Calculations on an unsupported 5-cation-layer (111) slab cleaved from ferroelectric o-ZrO2 (Pca21) (peroxide-type oxygen adsorption on both sides, 1 O per side per 46 Å² cell, polar c-axis) with r2SCAN+rVV10 (remark: the same calculation in HSE06 missed its lab check; it may have no barrier to the lower form; only metastable; the k-mesh can miss a band edge) yield an ionisation energy (from the bulk band edge, polarization's positive face) of 6.53 eV and an ionisation energy (from the bulk band edge, polarization's negative face) of 8.40 eV.